Calculated properties

RPBE//rev-vdW-DF2 run on splitting of cyclo[CH₂CH₂CHCHCH] into cyclopentadiene and atomic hydrogen on molybdenum (110) (all species adsorbed) finished: activation barrier from the adsorbed reactant = 0.26 eV
RPBE//rev-vdW-DF2 run on reaction NiCl(a) → Ni(a) + Cl(a) on NiAl(110) with a mixed Al/Ni termination (remark: the top lies below the separated reactants or products) finished: activation barrier from the adsorbed reactant = 0.50 eV
r2SCAN+rVV10//rev-vdW-DF2 run on MoSi₂(110) surface step SiH₄(a) → SiH₃(a) + H(a) (tetragonal phase, Mo/Si-terminated) (remark: the same calculation in rev-vdW-DF2 missed its lab check; the top lies below the separated reactants or products) finished: activation barrier from the adsorbed reactant = 0.03 eV, energy of the transition state relative to the gas-phase reactant = -1.38 eV
RPBE//rev-vdW-DF2 run on the reaction Mo(CO)2* → Mo(CO)* + CO* on Mo/N-terminated β-Mo2N(001) (remark: the surface itself rearranges; the saddle has no imaginary mode on a rigid slab) finished: activation barrier from the adsorbed reactant = 1.19 eV
r2SCAN+rVV10//rev-vdW-DF2 run on the reaction SiICH3* → CH3* + SiI* on Si-terminated TaSi2(10-12) (remark: the same calculation in rev-vdW-DF2 missed its lab check; the surface itself rearranges) finished: activation barrier from the adsorbed reactant = 0.90 eV
r2SCAN+rVV10//rev-vdW-DF2 run on decomposition of adsorbed Si(CH₃)₃ to adsorbed Si(CH₃)₂ and adsorbed CH₃ on the Ni(111) surface (remark: the same calculation in rev-vdW-DF2 missed its lab check) finished: activation barrier from the adsorbed reactant = 0.30 eV
r2SCAN+rVV10//rev-vdW-DF2 run on dissociation of Ta(NH)Cl₃* into TaNCl₃* and H* on N-terminated ε-TaN(10-11) (remark: the same calculation in rev-vdW-DF2 missed its lab check) finished: activation barrier from the adsorbed reactant = 0.81 eV
rev-vdW-DF2 run on the reaction Ru(OH)* → RuO* + H* on Ru/Si-terminated CsCl-type RuSi(110) (remark: this method missed its lab check) finished: activation barrier from the adsorbed reactant = 1.41 eV
r2SCAN+rVV10//rev-vdW-DF2 run on SiF* dissociation to F* and Si* on the Rh(111) surface (remark: the same calculation in rev-vdW-DF2 missed its lab check; the slab's lower magnetic state isn't used) finished: activation barrier from the adsorbed reactant = 2.08 eV
optB88-vdW//rev-vdW-DF2 run on the reaction AlHBr2* → AlHBr* + Br* on Al-terminated Al3Ta(110) (remark: the same calculation in rev-vdW-DF2 missed its lab check) finished: activation barrier from the adsorbed reactant = 0.62 eV, energy of the transition state relative to the gas-phase reactant = -1.67 eV
optB88-vdW//rev-vdW-DF2 run on the reaction CH3C* → CH2C* + H* on Si-terminated HfSi(210) (axes b < c < a) (remark: the same calculation in rev-vdW-DF2 missed its lab check) finished: activation barrier from the adsorbed reactant = 0.61 eV
optB88-vdW//rev-vdW-DF2 run on the reaction Ni(CH2CHCH2)* → Ni* + CH2CHCH2* on Si-terminated NiSi2(111) (remark: the same calculation in rev-vdW-DF2 missed its lab check; the saddle is mainly another motion than the bond's breaking) finished: activation barrier from the adsorbed reactant = 0.82 eV
r2SCAN+rVV10//rev-vdW-DF2 run on surface reaction Al(C₂H₅)(acac)(ads) → Al(C₂H₅)(ads) + acac(ads) on Al/Rh-terminated RhAl(110), acac: acetylacetonate (remark: the same calculation in rev-vdW-DF2 missed its lab check; the surface itself rearranges; DFT didn't follow the whole path) finished: activation barrier from the adsorbed reactant = 1.42 eV
RPBE//rev-vdW-DF2 run on the reaction AlH(CH3)2Cl* → AlH(CH3)Cl* + CH3* on Al-terminated θ-CuAl2(001) (remark: an adsorbate has partly split) finished: activation barrier from the adsorbed reactant = 0.48 eV
rev-vdW-DF2 run on elementary step cyclo[C(C(CH₂)₂)CH(O)CHC(CH)CHCH]* -> cyclo[C(C(CH₂)₂)CH(O)CHC(C)CHCH]* + H* on the Ru(0001) surface (remark: this method missed its lab check) finished: activation barrier from the adsorbed reactant = 0.33 eV
rev-vdW-DF2 run on loss of one F atom from adsorbed Al(CH₃)ClF to the surface, forming Al(CH₃)Cl* and F*, on Al-terminated Al₃Ti(110) (remark: this method missed its lab check) finished: activation barrier from the adsorbed reactant = 0.56 eV, energy of the transition state relative to the gas-phase reactant = -1.25 eV